trigonal ordered Mg0.5Zn0.5Te0.5Se0.5 (P3m1) by DFT-r2SCAN → κL along a at 300 K (BTE, r2SCAN) 14.95 W m⁻¹ K⁻¹, BTE-calculated b-direction phonon thermal conductivity κph at 300 K in r2SCAN 14.95 W m⁻¹ K⁻¹, lattice thermal conductivity κL in the c direction at 300 K from the phonon BTE with the r2SCAN functional 10.68 W m⁻¹ K⁻¹, Λ50 at 300 K (phonon BTE, r2SCAN) 117.0 nm, κL (avg., isotopically pure, 300 K, r2SCAN-BTE) 14.20 W m⁻¹ K⁻¹, 4ph scattering rate Γ_4ph normalised by the total rate for heat-carrying modes at 300 K (BTE with r2SCAN force constants) 15.8 %
rhombohedral Mg2In3CrS8 (R-3m) by DFT-r2SCAN (remark: without scattering by spins) → κL along a at 300 K (BTE, r2SCAN) 7.40 W m⁻¹ K⁻¹, BTE-calculated b-direction phonon thermal conductivity κph at 300 K in r2SCAN 7.40 W m⁻¹ K⁻¹, lattice thermal conductivity κL in the c direction at 300 K from the phonon BTE with the r2SCAN functional 7.24 W m⁻¹ K⁻¹, κL (avg., isotopically pure, 300 K, r2SCAN-BTE) 7.37 W m⁻¹ K⁻¹, maximum directional lattice thermal conductivity at 300 K from the Boltzmann transport equation with r2SCAN 7.40 W m⁻¹ K⁻¹